Simulation summary

Within r²SCAN+U, V3O4F2 [P-1, triclinic] is found to have a fully spin-polarised energy range at the top of the valence band of 1.99 eV and a conduction band edge splitting ΔE_c between spin channels of 1.19 eV.